At the HSE06 hybrid DFT level, GaSe [P-3m1] shows a theoretical E_gap of 1.67 eV. As measured, GaSe (phase not stated) has a band gap of 2.0 eV.

At the HSE06 hybrid DFT level, MgB2H8 [I-4m2, no. 119] shows a theoretical E_gap of 7.73 eV.

At the GGA-PBEsol level, PdLi2Sb [F-43m, no. 216] shows an intrinsic coherence length ξ0 of 2988 nm, a product λ⟨ω²⟩ of EPC constant and mean square phonon frequency of 162 meV², an intrinsic London penetration depth of 39 nm and an Allen–Dynes logarithmic average frequency of 12.4 meV.

According to r2SCAN+rVV10, TaInS2 [P-6m2, no. 187] has a planar-surface αs of 52 %, a plasmonic figure of merit −ε′/ε″ at 633 nm of 0.00, a reflectance at 633 nm of 37 %, a daylight transmittance at a film thickness of 10 nm of 47 %, an absolute reflectance anisotropy between polarizations at 633 nm of 4 points and an Ep,mid/Ep,max of the three principal plasma energies of 1.

According to r2SCAN+rVV10, AuNa2Sb [Cmcm, no. 63] has a calculated density of 6.03 g/cc, a decomposition energy (negative if stable) of -45 meV atom⁻¹ and a cohesive energy Ec of 2.73 eV atom⁻¹.

At the r2SCAN+D4 level, HfNBr [Pmmn, no. 59] shows a CBM effective mass of 0.53 m_0.

At the r2SCAN with independent particles and G0W0's gap, at long wavelengths level, NaAs [P21/c] (gap: G0W0, wavelength: 589, thickness: 100) shows a static refractive index in the independent-particle approximation of 2.87 and a long-wavelength birefringence in the independent-particle approximation of 0.359.

According to a learned potential, at 300 K with vibrations, on a structure that the potential relaxed and DFT didn't, MgCu4P2 [P42/mnm] has a volume at room temperature from a machine-learned potential including vibrational effects of 13.90 Å^3/atom.

According to time-dependent LDA, RhRu2TcB6 [P3m1, no. 156] has a main peak position of the TDDFT energy-loss function of 27.4 eV.

At the r2SCAN+U level, NaLa2FeO6 [R-3] shows a theoretical smallest direct band-gap energy Eg,dir of 1.94 eV.

At the r2SCAN+rVV10 level, Rb2Se5 [C2/m, no. 12] shows a theoretical E_gap of 1.08 eV.

At the Boltzmann equation in r2SCAN level, CdSeO3 [Pnma, no. 62] shows an orientationally averaged κ_lat at room temperature from r2SCAN of 3.83 W/m-K.

At the DFT-LDA level, PtIrMoNb [Pmm2, no. 25] shows a magnetic moment per atom of 0.00 Bohr magnetons per atom.

At the HSE06 hybrid DFT level, ZrAl3ZnN5 [R3m, no. 160] shows a theoretical E_gap of 2.46 eV.

At the an optimally tuned hybrid (PBE-based) level, SrPb2I6 [P-31m] shows a tuned short-range Fock exchange fraction α of 38.8 % and a spread Ω of the Wannier function used in the optimal tuning of 3.51 Å².

According to HSE06 hybrid DFT, RbH2AsO4 [Fdd2, no. 43] has a theoretical E_gap of 6.05 eV.